{"compound": "Zn2AgSrSi2", "space_group": "P-3m1", "method": "PET-OMat-S (machine-learned potential)", "remark": "doubtful: the cell is unstable against strain in DFT", "elastic constant C11 [GPa]": 117.1, "elastic constant C12 [GPa]": 58.57, "elastic constant C13 [GPa]": 33.42, "elastic constant C33 [GPa]": 74.94, "elastic constant C44 [GPa]": -4.59}
{"compound": "Ca3SrBa2As6", "space_group": "R32", "method": "PET-MAD-S 1.6+D3(BJ) (machine-learned potential)", "volume [Å³ per atom]": 29.9}
{"compound": "Sr2LiNTe", "space_group": "P4/mmm", "system": "on the lattice of LiCa2NTe", "method": "DFT-r2SCAN", "mean distance to the nearest neighbour [Å]": 2.480, "mean distance from the Sr site to its 2 nearest neighbours [Å]": 2.444}
{"compound": "YRbTe2", "space_group": "R-3m", "system": "on the lattice of RbScTe2", "method": "DFT-r2SCAN", "mean distance to the nearest neighbour [Å]": 3.170, "mean distance from the Y site to its 6 nearest neighbours [Å]": 3.052}
{"compound": "Si4GeSn3", "space_group": "Pmm2", "system": "+1.6% biaxial strain in the (010) plane, other dimensions held", "method": "DFT-r2SCAN", "lowest optical phonon at the zone centre (negative if imaginary) [cm⁻¹]": 70.43}
{"compound": "Ga5PAs4", "space_group": "I-4m2", "system": "-1.6% biaxial strain in the (001) plane", "method": "DFT-PBEsol", "lowest optical phonon at the zone centre (negative if imaginary) [cm⁻¹]": 59.56}
{"compound": "AlGa4InSb6", "space_group": "P3m1", "system": "-4.5% uniaxial strain along [11-20]", "method": "DFT-r2SCAN", "energy relative to the unstrained cell [meV/atom]": 16.80, "uniaxial stress, positive in tension [GPa]": -4.021}
{"compound": "ordered Mg0.25Cd0.5Zn0.25S", "space_group": "Pm", "method": "DFT-HSE06", "highest zone-centre vibration of the computed cell [cm⁻¹]": 348.6}
{"compound": "Zn2TiSi", "space_group": "P4/mmm", "system": "+1% biaxial strain in the (001) plane", "method": "SOGGA", "lowest optical phonon at the zone centre (negative if imaginary) [cm⁻¹]": 158.9}
{"compound": "AlCuRu2", "space_group": "Pmmm", "method": "WC", "density of states within about 0.2 eV of the Fermi level [states/eV per atom]": 1.358, "mean Fermi velocity [10⁵ m/s]": 3.253}
{"compound": "ZrSrAsPO8", "space_group": "Cm", "method": "DFT-HSE06", "calculated band gap [eV]": 5.69}
{"compound": "ordered In0.6Ga0.2Al0.2P", "space_group": "Imm2", "method": "DFT-HSE06", "calculated smallest direct gap [eV]": 1.935}
{"compound": "HfK2H6", "space_group": "P-62m", "method": "DFT-r2SCAN", "energy of formation [eV per atom]": -0.43}
{"compound": "TlAg2CsCl4", "space_group": "P2/m", "system": "on the lattice of CsK2TlCl4", "method": "DFT-r2SCAN", "mean distance to the nearest neighbour [Å]": 2.661, "mean distance from the Ag site to its 6 nearest neighbours [Å]": 3.120}
{"compound": "AgLaO", "space_group": "P4/nmm", "method": "DFT-HSE06", "remark": "without LO-TO splitting", "top optical phonon [cm⁻¹]": 443}
{"compound": "PbTi5", "space_group": "Cmmm", "method": "PET-OMAD-S (machine-learned potential)", "volume [Å³ per atom]": 17.6}